* rhombohedral SrCaNF [R3m, #160], substitutional neodymium on the calcium site (Nd_Ca), in the growth that favours it most: r²SCAN with HSE06 band edges formation energy with Fermi level at valence band top (charge +1) -1.57 eV, formation energy with Fermi level at valence band top (charge 0) 1.06 eV, formation energy with Fermi level at valence band top (charge -1) 4.14 eV, formation energy with Fermi level at valence band top (charge -2) 7.45 eV
* ErMoO4F [P21/c], O on F's site: r²SCAN with HSE06 band edges zero phonon line (electron capture at charge 0) 3.02 eV, relaxation energy (electron capture at charge 0) 1.58 eV, mean phonon energy (electron capture at charge 0) 54 meV, lower bound on the Huang Rhys factor (electron capture at charge 0) 29.2, classical barrier to nonradiative capture (electron capture at charge 0) 0.33 eV, emission peak if radiative (electron capture at charge 0) 1.44 eV
* L12 ScIr3(1 0 0), top layer 2 Ir, then ScIr: DFT (r2SCAN) work function 5.16 eV
* monoclinic LiSr3IrO6(0 1 0) [C2/c, #15], top layer 2 Sr, then 2 O: DFT (r2SCAN) moment within spheres of topmost atoms (Ir) 0.77 μB
* orthorhombic HfO2 [Pca21, #29], scandium–tantalum complex (Sc_Hf–Ta_Hf): DFT (r2SCAN) (remark: some electrons of Sc_Hf–Ta_Hf(-4) may be the host's own; some electrons of Ta_Hf(-3) may be the host's own) binding energy (positive if they attract) (Sc_Hf(-1) + Ta_Hf(-3) → Sc_Hf–Ta_Hf(-4)) -0.31 eV
* La2Pd4InSn3 [P-4m2], (001) surface, ending in La over Sn: DFT (r2SCAN) work function 2.13 eV
* wurtzite ZnO [P63mc], F on O's site next to N on O's site: hybrid DFT (HSE06) (remark: F_O–N_O(+5) has rearranged away from the named sites; F_O–N_O(+5) may not be converged) metastable transition level above valence band (+5/+4) 0.08 eV, metastable transition level below conduction band (+5/+4) 2.45 eV
* η2-CuAl [C2/m, #12], dilute Au solute: DFT (r2SCAN) (remark: it replaces Cu) heat of solution at saturation 0.49 eV, change of volume 7.8 Å³ per solute atom